Calculated properties

LAK on r²SCAN geometries gives an O atom (bonded to 3 Ga; 3.71 Å from the defect) at interstitial H (charge -1; as a hydroxyl; nearest metals Ga at 2.5 Å, Ga at 2.5 Å, Ga at 2.7 Å, Ga at 3.2 Å and Ga at 3.2 Å) in amorphous Ga2O3 (remark: such values missed their lab check; a learned potential made the glass; metals trap two of the electrons) a quadrupole coupling C_Q of ¹⁷O of 5.34 MHz. DD-RSH-CAM predicts that substitutional Ag on the Li site in LiNbO3-type lithium tantalate (remark: less sure for a partly filled d or f shell) has a transition level above valence band (+4/+3) of 1.12 eV, a transition level below conduction band (+4/+3) of 5.42 eV, a transition level above valence band (+3/+2) of 1.48 eV and a transition level below conduction band (+3/+2) of 5.06 eV. r²SCAN+rVV10 gives the etch step (*Ge)GeH2Cl + HF(g) → *GeH + GeH2ClF(g) (HF breaking the last Ge-Ge back bond) on Ge(111):H (1 H per top Ge) (1.25 nm² cell) a length of the new Ge-H bond in the product of 1.54 Å. r2SCAN gives antipolar Hf0.5Zr0.5O2, orthorhombic, SG 61 (Pbca) (clamped to the polar phase's (101) plane at -2% biaxial strain, in its own lowest orientation, one quasi-random Hf16Zr16O64 cell) (remark: not checked against measurements) a shortest edge of the pseudocubic cell of 4.950 Å, a middle edge of the pseudocubic cell of 5.068 Å and a longest edge of the pseudocubic cell of 5.244 Å. harmonic transition-state theory on optB88-vdW//rev-vdW-DF2 gives the reaction AlH(CH3)2* → AlH(CH3)* + CH3* on Al/Rh-terminated RhAl(110) precovered with 5.9 Cl per nm² (1.01 nm² cell) (remark: the same calculation in rev-vdW-DF2 missed its lab check on clean surfaces' barriers; a bond is so stretched that an adsorbate may be little more than its pieces; the layer rearranges into a higher form than its reference, and a lower one may exist; it may split as it lands; no saddle, and the path may rise further) a log10 of the forward rate constant in s⁻¹ (200 °C) of 8.9, a log10 of the forward rate constant in s⁻¹ (300 °C) of 9.5 and a log10 of the forward rate constant in s⁻¹ (400 °C) of 9.9. r²SCAN+rVV10 predicts that the reaction O(surface) + 2 HF(g) → 2 F(surface) + H2O(g) on La2O3(0001) (hexagonal), starting from the bare surface, with 0.8 O per square nanometre exchanged for 2 F apiece (1.20 nm² cell) (remark: not checked against measurements) has a mean reaction energy (from zero up to this coverage) of -2.46 eV. HISS gives a dangling bond of O3≡Ge• type near the Ge(110)/GeO2 interface (2.0 Å into the amorphous GeO2 from interface 2) (remark: one site in one model; the same calculation in HSE06 missed its lab check) an effective correlation energy U (charge 0) of 0.83 eV. RPBE//rev-vdW-DF2 predicts that the decomposition of AlI3* to AlI2* + I* over Al/Ir-terminated IrAl(110) in the presence of preadsorbed atomic chlorine (7.8 atoms/nm²) (1.02 nm² cell) (remark: the barrier may be too high, as the path starts above the reactants' lowest state; any barrier to entering the layer is left out; the saddle is mainly another motion than the bond's breaking) has an energy of the transition state relative to the gas-phase reactant of 1.30 eV. r2SCAN gives an O atom (neighbours Ga at 1.80 Å (which has 2 O), Ga at 1.86 Å (4 O), Zn at 2.04 Å (4 O); 3.03 Å from the defect) at an O vacancy holding one H (charge 0; as H on metal; the missing O was bonded to 2 Ga and 1 Zn; nearest metals Ga at 2.1 Å, Ga at 2.5 Å, Zn at 2.7 Å, Ga at 3.4 Å and In at 3.4 Å) in reduced-density amorphous InGaZnO4 (ρ = 5.24 g cm⁻³) (remark: not checked against measurements; a learned potential made the glass; this form is never the stable one in HSE06) an isotropic ¹⁷O hyperfine coupling of -54.2 MHz, a principal ¹⁷O hyperfine value (smallest in size) of -37.4 MHz, a principal ¹⁷O hyperfine value (middle in size) of -37.9 MHz and a principal ¹⁷O hyperfine value (largest in size) of -87.4 MHz. rev-vdW-DF2 gives solid Co(C10H16BN4)2 (C10H16BN4 has SMILES Cc1cc(C)n([BH2-]n2nc(C)cc2C)n1) (molecular crystal, space group P21/c, 4 formula units per primitive cell) (remark: this method missed its lab check on differences between like compounds; this functional's sublimation energies depend on the pseudopotentials) a static sublimation energy (no vibrations) of 174.6 kJ/mol, a sublimation enthalpy at 298 K (estimated as the static energy minus 2RT) of 169.7 kJ/mol, an energy to separate the crystal into unrelaxed molecules of 179.2 kJ/mol and an energy change of a free molecule on relaxing from its shape in the crystal of -4.6 kJ/mol. PBEsol predicts that Zn at the Σ3 (112)[1-10] twin (coherent, symmetric tilt) in bcc W (1.36 solute atoms per nm²) (remark: the same calculation in r2SCAN missed its lab check) has a segregation energy from its most stable site in bulk W (negative if bound) (most stable site) of -0.26 eV. r²SCAN ΔSCF on r²SCAN+rVV10 geometries gives a surface Ru atom (bonded to 9 Ru, and to Ti of the adsorbate; level with the adsorbate-free surface's top heavy atom) beside intact adsorbed TiI4 on bare (0001)-oriented ruthenium surface (coverage 0.99 per nm²) (remark: its lab check passed, but had no case like this; partly dissociated, with a bond stretched by over 18%; at best metastable, as a reacted form is lower) a core-level Ru 3d5/2 binding energy (from the Fermi level, calibrated to one measured line) of 279.65 eV, a core-level Ru 3d5/2 binding-energy shift (relative to the substrate's own line) of -0.34 eV, an initial-state part of the Ru 3d5/2 shift (relative to the substrate's own line) of -0.59 eV and a final-state (screening) part of the Ru 3d5/2 shift (relative to the substrate's own line) of 0.25 eV. r²SCAN+rVV10 predicts that one molecule of O2 on a freestanding graphene monolayer missing one six-membered ring, with one hydrogen atom on each of the 6 pore-edge atoms has a zero-point correction to the energy relative to the free gas (at the transition state for passing through) of 0.034 eV. HSE06 on r²SCAN+rVV10 geometries predicts that perovskite CaTiO3 with 1 Ca replaced by Pb in a supercell of 8 formula units (stress-free) (remark: not checked against measurements; the perovskite cell's tilts and polarity may come from its cation order) has an energy relative to 0.875 perovskite CaTiO3 + 0.125 perovskite PbTiO3 of 54.2 meV per formula unit. HSE06 band edges on the r²SCAN+rVV10 line-up predicts that a zero-bias junction of FE Hf0.5Zr0.5O2(001) (Pca2_1) with Ti-terminated TiN(111) on both sides (8 cation planes thick, ordered alloy, rock-salt TiN strained to fit the film, abrupt single-domain model, polarization counted from cubic fluorite, with 1/2 O removed for each outermost cation at its top interface, polarized away from the top interface) (remark: this method missed its lab check; the film became distorted at an interface) has an electron barrier (interface that the polarization points toward) of 0.84 eV. PBEsol on HSE06 geometries gives substitutional Ni on the Sn site in rutile tin dioxide (P42/mnm) (charge -2, spin 1, about D2h symmetry, nucleus: Sn with 6 O at 2.01 to 2.09 Å, 3.68 Å from the atom with the most spin, mean of 4 alike) (remark: not a gapped ground state in this method; the isotropic part lacks core polarization) an isotropic ¹¹⁹Sn hyperfine coupling a of 3.87 MHz and an axial ¹¹⁹Sn hyperfine coupling b (A∥ = a + 2b) of -2.02 MHz. HSE06 on r²SCAN geometries predicts that an O atom (bonded to 3 In and 1 Zn; 3.73 Å from the defect) at an O vacancy holding one H (charge +1; as H on metal; the missing O was bonded to 4 In; nearest metals In at 1.9 Å, In at 2.4 Å, In at 2.4 Å, In at 2.8 Å and Zn at 3.5 Å) in amorphous In-Zn-O with In:Zn = 2:1 (remark: such values missed their lab check; a learned potential made the glass) has a quadrupole coupling C_Q of ¹⁷O of -1.77 MHz. r²SCAN-D4 on a saddle from the learned potential OrbMol-v2 predicts that the gas-phase reaction HfCpCl3 + Si(OH)3(Si(OH)3) → Hf(Si(OH)3)Cl3 + Si(OH)3(cyclo[CHCHCHCHCH]) (second reactant: a molecular model of an oxygen vacancy, which is an Si-Si bond; surface modeled: silica) (remark: not checked against measurements; DFT didn't confirm this saddle) has a transition-state electronic energy relative to the separated reactants (singlet path, step 1 of 2) of 138.0 kJ/mol and a transition-state electronic energy relative to the separated reactants (singlet path, step 2 of 2) of 138.1 kJ/mol. PBEsol at r²SCAN's lattice gives an interstitial Be atom in gallium nitride (charge +2, C3v symmetry) a mean distance from Be to 3 N neighbours (for the defect's Be) of 1.688 Å. ωB97X-D3(BJ) predicts that the entrance-channel complex of the gas-phase ZrHCl3 + BH3 → ZrH2Cl2 + BH2Cl exchange reaction (singlet) has a B-Cl distance (bond that the reaction forms) of 3.76 Å and a B-Cl Mayer bond order (bond that the reaction forms) of 0.00. RPBE on r²SCAN+rVV10 geometries predicts that a zero-bias junction of FE Hf0.5Zr0.5O2(001) (Pca2_1) with O-terminated RuO2(100) on both sides (8 cation planes thick, ordered alloy, rutile RuO2 strained to fit the film, abrupt single-domain model, polarization counted from cubic fluorite, with 1/2 O removed and 1/2 N added for each outermost cation at its top interface) (remark: not checked against measurements; an electrode reconstructed; sensitive to spin) has a difference between the polarities in the two interfaces' mean electron barrier (polarized up minus down) of 0.40 eV. r²SCAN+rVV10 gives P42/nmc-phase Hf0.5Zr0.5O2 whose cation sites are 6.25% Er and whose O sites are 1.56% vacant, the vacancies compensating the dopant (clamped to the polar phase's (001) plane at 0% biaxial strain, in its own lowest orientation, one quasi-random Hf15Zr15Er2O63 cell) (remark: this method missed its lab check; the tetragonal cell is distorted, and is tetragonal only on average) an energy relative to the polar Pca21 film of 28.8 meV per formula unit. ωB97X-D3(BJ) predicts that the reactant complex of the gas-phase addition Nb((CH3)3CN)(N(CH3)2)3 + CH3OH → Nb((CH3)3CNH)(N(CH3)2)3(CH3O) (singlet) has a H-O distance (bond that the reaction breaks) of 0.98 Å, a H-O Mayer bond order (bond that the reaction breaks) of 0.93, a Nb-O distance (bond that the reaction forms) of 3.75 Å, a Nb-O Mayer bond order (bond that the reaction forms) of 0.04, a H-N distance (bond that the reaction forms) of 2.03 Å and a H-N Mayer bond order (bond that the reaction forms) of 0.05. transition-state theory on r²SCAN+rVV10 gives the reaction InMe2* → InMe* + Me* (further dissociation; following InMe3 → InMe2* + Me*; the grafted In is bonded to two O of the surface) on pristine wurtzite ZnO(10-10) (1.34 nm² cell) (remark: not checked against measurements) a log10 of the rate constant of crossing the barrier in s⁻¹ (100 °C) of 3.1, a log10 of the rate constant of crossing the barrier in s⁻¹ (200 °C) of 5.3, a log10 of the rate constant of crossing the barrier in s⁻¹ (300 °C) of 6.8 and a log10 of the rate constant of crossing the barrier in s⁻¹ (400 °C) of 7.8.